DFT results

Calculations on the reaction O-H* + Hf(MeCp)2Me(OMe) → O-Hf(MeCp)2(OMe)* + CH4 (Hf(MeCp)2Me(OMe) = methoxo(methyl)bis(methylcyclopentadienyl)hafnium) at a full inhibitor layer of (dimethylamino)trimethylsilane (bound by SiMe3(NMe2) + H* → SiC3H9* + C2H7N; 2.5 per nm²) on a-HfO2 (6.7 OH/nm²) (slab cell with a surface area of 1.19 nm²) with ωB97M-V//r2SCAN+rVV10 (remark: not checked against measurements; a surface atom is drawn up, over an unknown barrier; one patch of a glass that a learned potential made) yield a ΔE_rxn (separated reactants → adsorbed products) of -0.47 eV and an overall reaction energy, separated reactants to separated products of -0.56 eV. With LAK on r2SCAN geometries, we obtain for an H atom (of a hydroxyl; nearest O at 0.996 and 1.60 Å; its O has In at 2.02 Å (which has 4 O), In at 2.12 Å (5 O)) at interstitial H (charge +1; as a hydroxyl; nearest metals Zn at 2.4 Å, In at 2.5 Å, In at 2.7 Å, In at 2.7 Å and Zn at 3.6 Å) in amorphous InGaZnO4 with a low mass density of 5.24 g cm⁻³ (remark: such values missed their lab check, which had only other elements; a learned potential made the glass) a C_Q(²H) of 0.196 MHz and a quadrupole asymmetry parameter η of 0.11. Calculations on TaBe3 [R-3m] (r2SCAN structure) with r2SCAN + spin-orbit coupling + Boltzmann transport with a constant relaxation time (remark: the same calculation in r2SCAN missed its lab check on Hall coefficients for a constant mean free path; the mean Hall coefficient's sign depends on the scattering that is assumed) yield an ordinary R_H at 295 K (H ∥ a, low-field limit, negative if electron-like) of 2.35 ×10⁻¹⁰ m³/C, a weak-field ordinary Hall constant at 295 K for a c-axis field (positive if hole-like) of -2.21 ×10⁻¹⁰ m³/C and a directionally averaged low-field Hall coefficient R_0 at T = 295 K of 0.828 ×10⁻¹⁰ m³/C. Calculations on the reaction SiH4(g) → SiH3* + H* (dissociative adsorption; SiH3 goes to the Al adatom and H to the Al rest atom) at an adatom and the nearest rest atom (bare Al and bare Al) on clean AlN(0001) (2×2) Al-adatom surface (lateral cell size 1.00 nm²) with HSE06-D3(BJ)//r2SCAN+rVV10 (remark: its k-points omit Γ, so the gap may be too wide) yield a theoretical E_LUMO − E_HOMO of the thin slab before the step (surface states counted) of 1.88 eV, a position of the slab's highest filled level on the vacuum scale prior to the reaction step of -4.66 eV and a pre-reaction slab LUMO (vs. vacuum) of -2.78 eV. Calculations on the etch step (*N)2(*NH)Si(NH2) + SF4(g) → (*N)2(*NH)SiF + SF3(NH2)(g) (SF4 replacing NH2) on β-Si3N4(0001) with 6.0 NH2 and 6.0 NH per nm² (1.50 nm² cell) with transition-state theory on ωB97M-V//r2SCAN+rVV10 with a CCSD(T) cluster correction (remark: r2SCAN+rVV10 missed its lab check on barriers) yield a log10 of the gas-surface reaction rate per open site in s⁻¹ at 1 Torr and 25 °C, gas phase as the initial state of -18.5, a log10 of the gas-surface reaction rate per open site in s⁻¹ at 1 Torr and 250 °C, gas phase as the initial state of -10.6, a log10 of the gas-surface reaction rate per open site in s⁻¹ at 1 Torr and 600 °C, gas phase as the initial state of -6.3, a log10(k/s⁻¹) from the adsorbed state at 25 °C of -12.4, a log10(k/s⁻¹) from the adsorbed state at 250 °C of -2.2 and a log10(k/s⁻¹) from the adsorbed state at 600 °C of 3.2. Calculations on InMe3 adsorbed on TiN(111), with a full layer of NH in the places of the next N (adsorbed as the whole molecule, 1.08 per square nanometre) with rev-vdW-DF2 (remark: not checked against measurements; an idealized termination) yield an E_slab+ads − E_slab − E_ads,free of -0.56 eV. Calculations on the reaction Si-C + NH3 → Si-NH2 + H-C of one molecule with one Si-C bond in organosilicate glass (SiCOH) with 25% of its bridges as Si-CH2-Si (Si32C16O48H32 model) (a single 1.84 Å bond, picked for its low product energy, between the attacked Si (bound to 3 O, 1 C) and the leaving C (bound to 2 H, 2 Si, angles to the bond 106°, 111°, 117°)) with transition-state theory on r2SCAN+rVV10 (remark: not checked against measurements; the glass is a bond-switching model; may be several orders of magnitude too high; no tunnelling or back reaction) yield a log10 of the first-order rate constant in s⁻¹ at 25 °C for a molecule adjacent to the bond of -27.9 and a log10 of the reaction rate per bond in s⁻¹ at 25 °C, in equilibrium with the gas at 1 bar of -27.9. Calculations on CH3NCH2 adsorbed on the Si-terminated NiSi2(111) surface with optB88-vdW//rev-vdW-DF2 (remark: the same calculation in rev-vdW-DF2 missed its lab check on binding energies) yield an adsorption free energy in the harmonic approximation at 200 °C and 10 Pa of -0.08 eV, an adsorption free energy in the harmonic approximation at 300 °C and 10 Pa of 0.19 eV and an adsorption free energy in the harmonic approximation at 400 °C and 10 Pa of 0.45 eV. Calculations on the gas-phase electron-impact dissociative ionization e + HfCl2 → HfCl⁺ + Cl + 2e with PBE0-D3(BJ)//ωB97X-D3(BJ) (remark: not checked against measurements) yield a reaction threshold energy from thermochemistry at 0 K of 12.17 eV. Calculations on a shorted capacitor of wurtzite Al0.67Sc0.33N (0001) between Pt(111) electrodes (8 cation planes thick, ordered alloy with zigzag chains of the rarer cation, fcc Pt strained to fit the film, abrupt single-domain model, with 1/3 N added for each outermost cation at its top interface, polarized toward the top interface, at the interface that the polarization points toward) with r2SCAN+rVV10 (remark: not checked against measurements) yield an areal density of Sc(film)–Pt(electrode) contacts of 10.9 per nm², a shortest Sc(film)–Pt(electrode) distance of 2.99 angstrom and an average length of interfacial contacts between Sc atoms of the film and Pt atoms of the electrode of 3.02 angstrom. With r2SCAN+rVV10, we obtain for Ga0.75Sc0.25N:Al (25 cat%), layered hexagonal structure with the layers fixed flat (zero stress, one Ga24Sc12Al12N48 special quasirandom structure (SQS)) a cell length a of 3.409 angstrom and a unit-cell edge c of 4.453 angstrom. Calculations on the reactant complex of the gas-phase abstraction Ru(cymene)(tmm) + OH → Ru(cyclo[C(C(CH3)2)CHCHC(CH3)CHCH])(tmm) + H2O (doublet; cymene: p-cymene, tmm: trimethylenemethane) with r2SCAN-D4//ωB97X-D3(BJ) (remark: not checked against measurements) yield an enthalpy relative to the separated reactants at 298 K of -157.1 kJ mol⁻¹. Calculations on an isolated pair of neutral Co and Hf atoms (lowest electronic state found) with scalar-relativistic r2SCAN yield an energy separation of the two lowest-lying electronic configurations found at an internuclear distance of 0.8 Å of 0.14 eV, an energy separation of the two lowest-lying electronic configurations found at an internuclear distance of 0.9 Å of 0.47 eV, an energy separation of the two lowest-lying electronic configurations found at an internuclear distance of 1 Å of 0.59 eV, an energy separation of the two lowest-lying electronic configurations found at an internuclear distance of 1.1 Å of 0.42 eV, an energy separation of the two lowest-lying electronic configurations found at an internuclear distance of 1.2 Å of 0.22 eV and an energy separation of the two lowest-lying electronic configurations found at an internuclear distance of 1.4 Å of 0.22 eV. With rev-vdW-DF2, we obtain for the band of the Si-H stretch of SiH bonded to Ge (mixed with the Ge-H stretch of GeH bonded to three Ge; one mode per cell) at the reacting site after the step SiH3* → SiH* + H2(g) (at two bonded surface atoms (Ge-SiH3 and Ge-H)) on otherwise H-covered Ge(110) (1.4 nm² cell) (remark: the product may have lower forms) an ω_harm of 1986 cm-1. Calculations on an In atom (bonded to 4 O and 1 H; to 5 O without the defect; 1.88 Å from the defect) at interstitial H (charge -1; as H on metal; nearest metals Zn at 1.7 Å, In at 1.9 Å, Zn at 2.7 Å, Ga at 2.9 Å and Zn at 3.4 Å) in amorphous In-Ga-Zn oxide (In:Ga:Zn = 1:1:2) with r²SCAN (remark: not checked against measurements; a learned potential made the glass; usually not the lowest form at this charge; includes a lasting rearrangement of the glass; without the cell's charged background, about 0.2 eV higher per unit of positive charge; with the core hole its sign may differ) yield an initial-state indium 1s core-electron binding energy minus its mean value in the film without defects of -0.07 eV and a defect-induced initial-state shift in the In 1s binding energy of the same atom of 0.15 eV. Calculations on the reaction Ta((CH3)3CNH)(NH2)* + H* → Ta(NH2)* + (CH3)3CNH2* on N-terminated ε-TaN(10-11) with rev-vdW-DF2 (remark: this method missed its lab check) yield an activation barrier with respect to the separately adsorbed reactants of 2.21 eV. Calculations on a Zn atom (neighbours O at 1.88, 1.99, 2.03 and 2.08 Å; nearest metal Zn at 2.94 Å; 3.68 Å from the defect) at an O vacancy (charge +2; the missing O was bonded to 4 In; nearest metals In at 2.2 Å, In at 2.5 Å, In at 2.6 Å, In at 2.6 Å and Zn at 2.9 Å) in amorphous In-Zn-O with In:Zn = 1:3 with r2SCAN ΔSCF (remark: not checked against measurements; a learned potential made the glass; without the cell's charged background, about 0.2 eV higher per unit of positive charge) yield a ΔBE(Zn 2p) relative to the Zn mean in the defect-free film of 0.09 eV. Calculations on Ar at an interstitial site in rutile SnO2 [P42/mnm, tetragonal] with HSE (remark: the carriers may be the host's own; a lower state may be missing; this method missed its lab check) yield a highest stable charge state of 2 e and a lowest stable charge state q of 0.00 e. Calculations on GaN with dual cation substitution by Mg (25%) and Zr (25%) in the layered-hexagonal (h-BN-type) phase, layers held planar (zero stress, one Ga24Mg12Zr12N48 special quasirandom structure (SQS)) with r²SCAN (remark: not checked against measurements) yield a cell length a of 3.508 angstrom and a unit-cell edge c of 4.577 angstrom. Calculations on a V_O centre in the near-interface region of the SiO2/4H-SiC(11-20) system (1.7 Å deep in the a-SiO2 layer measured from interface 2, bonded to 2 Si) with HSE (remark: one site in one model; this method missed its lab check) yield an isotropic part of the 29Si hyperfine tensor at the atom with the largest spin, charge state -1 of -874.8 MHz. Calculations on the band of the rock of CH3 bonded to Si (mixed with the antisymmetric Si-C stretch of CH3 bonded to Si; the 3rd highest in wavenumber of 3 such; 2 modes per cell) at the reacting site after the step O-H* + SiMe3(NMe2) → O-SiMe3* + HNMe2 on hydroxylated wurtzite ZnO(0001) surface at a bridging OH coverage of 5.6 nm⁻² (A_cell = 1.1 nm²) with r2SCAN+rVV10 (remark: not checked against measurements; the slab has an unscreened polarization field; the product may have lower forms) yield an IR intensity per cell with the field normal to the surface of 0.1 km/mol. With ωB97M-V//ωB97X-D3(BJ), we obtain for the gas-phase bond cleavage of CF3CH=CHF giving CHFCHCF2 + F (parent molecule: (E)-1,3,3,3-tetrafluoropropene) (remark: not checked against measurements) a bond dissociation energy (BDE) at 0 K of 4.97 eV. Calculations on the reaction Ru(CH2CHCH2)(CH2CCH2)(cod)* → Ru(CH2CHCH2)(cod)* + CH2CCH2* on Ru(0001) (cod: 1,5-cyclooctadiene) with rev-vdW-DF2 (remark: this method puts whole depositions too far uphill; a bond is so stretched that an adsorbate may be little more than its pieces) yield a reaction energy with each species adsorbed separately of -0.38 eV. Calculations on the gas-phase dissociative ionization e⁻ + HtBu-amd → (CH3)2CNC(CH3)NHC(CH3)3 + CH3⁺ + 2 e⁻ (parent molecule: N,N'-di-tert-butylacetamidine) with B2GP-PLYP-D3(BJ)//ωB97X-D3(BJ) (remark: this method's mean absolute error is over its lab check's limit) yield a reaction threshold energy from thermochemistry at 0 K of 12.88 eV. With r2SCAN + spin-orbit coupling + Boltzmann transport with a constant mean free path, we obtain for orthorhombic NbPdSi [Pnma, orthorhombic] (at the r2SCAN equilibrium geometry, lattice constants ordered b < a < c) (remark: the same calculation in r2SCAN missed its lab check) an effective carrier density derived from the magnitude of the averaged Hall coefficient at 295 K of 2.04 ×10²² cm⁻³ and a μ_H/λ at 295 K (mean free path λ in nm) of 1.60 cm²/(V s). Calculations on an F atom (bonded to Zr of the surface; F-surface Zr 2.20 Å) of reacted NF3 (split into NO (with O from the slab, with no bond to the surface) and 3 × F (on Zr)) on hydroxylated m-ZrO2(-111) at a bridging OH coverage of 4.5 nm⁻² (surface coverage 0.75 nm⁻²) with r2SCAN+rVV10 (remark: other products may be lower) yield a Δz above the uppermost heavy atom of the adsorbate-free surface of 0.6 angstrom. Calculations on the reaction SiH2Cl2(g) → SiHCl2* + H* (dissociative adsorption) at the two atoms of the upper terrace's last dimer (bare Si and bare Si) on otherwise H-covered Si(001)-(2×1) with SB steps (rebonded) (lateral cell area of 4.73 nm²) with HSE06-D3(BJ)//r2SCAN+rVV10 with a ωB97M-V cluster correction (remark: r2SCAN+rVV10 missed its lab check on barriers) yield an E_a from the adsorbed state of 0.24 eV, an apparent barrier referenced to separated reactants of -0.17 eV, a backward reaction barrier of 2.32 eV and an overall kinetic barrier (largest cumulative energy climb between any state and a later one) of 0.24 eV. Calculations on an H atom (neighbours Zn at 1.78 Å (which has 4 O), In at 2.18 Å (4 O); nearest O at 2.37 and 2.42 Å) with the most spin in its sphere at an O vacancy holding two H (charge +1; as two H on metals; the missing O was bonded to 3 In and 1 Zn; nearest metals In at 2.0 Å, Zn at 2.1 Å, In at 2.3 Å, In at 2.5 Å and Zn at 3.6 Å) in amorphous In-Ga-Zn oxide (In:Ga:Zn = 2:1:2) with LAK on r2SCAN geometries (remark: a learned potential made the glass; the structure isn't a minimum in HSE06; this form is never the stable one in HSE06) yield a N_s↑ − N_s↓ in the atom's PAW sphere of 0.193 electrons. Calculations on Me-amd adsorbed on Al-terminated θ-CuAl2(001) (Me-amd: N,N'-dimethylacetamidinate) with optB88-vdW//rev-vdW-DF2 (remark: the same calculation in rev-vdW-DF2 missed its lab check) yield an energy of formation from CH4(g), NH3(g) and H2(g) of 2.18 eV. With PBE0-D3(BJ), we obtain for gaseous Al(N(CH3)2)I2 a molecular dipole of 1.99 D, an energy of the highest occupied molecular orbital (HOMO) of -6.82 eV, a theoretical frontier orbital energy gap of 5.65 eV, a zero-point vibration energy of 222.5 kJ mol⁻¹ and a standard molar entropy at 298 K of 413 J/(mol K). Calculations on a Zn atom (bonded to 4 O; 3.60 Å from the defect) at an O vacancy (charge 0; the missing O was bonded to 2 Ga and 2 Zn; nearest metals Ga at 1.4 Å, Ga at 1.6 Å, Zn at 2.1 Å, Zn at 2.5 Å and Zn at 3.3 Å) in a-InGaZnO (In:Ga:Zn = 1:3:6) with HSE06 on r2SCAN geometries (remark: such values missed their lab check; a learned potential made the glass) yield a ⁶⁷Zn quadrupole coupling C_Q (eQV_zz/h) of -14.5 MHz. Calculations on ion-pair production in the gas phase (e + CoOF2 → CoF2⁺ + O⁻ + e) with B2GP-PLYP-D3(BJ)//ωB97X-D3(BJ) (remark: not checked against measurements) yield a reaction threshold energy from thermochemistry at 0 K of 12.38 eV.